CsMgH₃ in R3̄m, #166 | r²SCAN | heat of formation -0.34 eV atom⁻¹
Cs₂MgF₄ in I4/mmm, #139 | r²SCAN | heat of formation -3.34 eV atom⁻¹
KVB₂O₆ in Cc, #9 | r²SCAN | heat of formation -2.54 eV atom⁻¹
RbK₃S₂ in P4̄m2, #115 | HSE06 | heat of formation -1.13 eV atom⁻¹
Y6NiZnSn in Immm | r²SCAN | heat of formation -0.40 eV atom⁻¹
tetragonal lithium metaborate | GGA-PBE | heat of formation -2.38 eV atom⁻¹ [measured: LiBO2 (P21/c): formation enthalpy -1032.2 kJ/mol (298.15 K)]
TlZnCl₄ in P3̄, #147 | r²SCAN | heat of formation -1.15 eV atom⁻¹
CaSiAs2 in I-42d | r²SCANh | heat of formation -0.71 eV atom⁻¹